DFT results

Formula & Symmetry & Case & Method & Remark & Result \\
\hline
ZrTiSi$_{2}$ & - & (100) slab, about 7 Å thick (on the ordered crystal's own axes) & r²SCAN & - & electronic density of states near the Fermi level (within about 0.2 eV) 0.534 states/eV per atom \\
CoPtGeSi & Pmn2$_{1}$, no. 31 & - & r2SCAN+rVV10 & - & electronic density of states near the Fermi level (within about 0.2 eV) 0.180 states/eV per atom \\
AlTaCSi & R3m & - & r²SCAN & - & electronic density of states near the Fermi level (within about 0.2 eV) 0.251 states/eV per atom; mean Fermi velocity ⟨v$_{F}$⟩ 6.713 10⁵ m/s \\
molybdenum & - & - & DFT-LDA & - & electronic density of states near the Fermi level (within about 0.2 eV) 0.638 states/eV per atom; mean Fermi velocity ⟨v$_{F}$⟩ 7.856 10⁵ m/s \\
bcc Fe & Im-3m & (001) surface, 4.2 Å film & GGA-PBE & - & electronic density of states near the Fermi level (within about 0.2 eV) 1.241 states/eV per atom; near-E$_{F}$ spin polarization -69.63 %; highest spin moment of any atom 2.910 μB \\
TiPtNiAl3 & Amm2 & - & GGA-PBEsol & - & electronic density of states near the Fermi level (within about 0.2 eV) 0.513 states/eV per atom \\
Ta$_{2}$VN$_{3}$ & P$\bar{6}$2m, no. 189 & (10$\bar{1}$1) slab, 9.6 Å film & GGA-PBEsol & - & electronic density of states near the Fermi level (within about 0.2 eV) 0.411 states/eV per atom \\
niobium(IV) carbide & P6$_{3}$/mmc, no. 194 & (0001) slab, 11.1 Å film & GGA-PBE & - & electronic density of states near the Fermi level (within about 0.2 eV) 0.634 states/eV per atom \\
Zr$_{4}$C$_{3}$N & R$\bar{3}$m, no. 166 & (11$\bar{2}$0) slab, 5.0 Å film & r²SCAN & - & electronic density of states near the Fermi level (within about 0.2 eV) 0.439 states/eV per atom \\
Ga$_{2}$CO & P3m1, no. 156 & (11$\bar{2}$0) slab, 8.3 Å film & PBE+D3 & doubtful & electronic density of states near the Fermi level (within about 0.2 eV) 0.091 states/eV per atom \\
CdSnTe2 & R-3m & - & GGA-PBE & - & electronic density of states near the Fermi level (within about 0.2 eV) 0.260 states/eV per atom; mean Fermi velocity ⟨v$_{F}$⟩ 5.717 10⁵ m/s \\
HfZrC$_{2}$ & R$\bar{3}$m, no. 166 & (11$\bar{2}$0) slab, 9.9 Å film & GGA-PBE & - & electronic density of states near the Fermi level (within about 0.2 eV) 0.320 states/eV per atom \\
Ti2CN & P4/mmm & (110) surface, 10.7 Å film & PW91 & - & electronic density of states near the Fermi level (within about 0.2 eV) 0.317 states/eV per atom \\
Fe$_{2}$Co$_{2}$Ni & C2/m, no. 12 & - & GGA-PBE & - & electronic density of states near the Fermi level (within about 0.2 eV) 0.937 states/eV per atom; near-E$_{F}$ spin polarization -64.50 %; highest spin moment of any atom 2.599 μB \\
InAlSe2Te & Cm & - & DFT-LDA & - & electronic density of states near the Fermi level (within about 0.2 eV) 0.155 states/eV per atom \\
B19 WIr & - & (001) slab, 4.9 Å film & optB86b-vdW & - & electronic density of states near the Fermi level (within about 0.2 eV) 0.964 states/eV per atom \\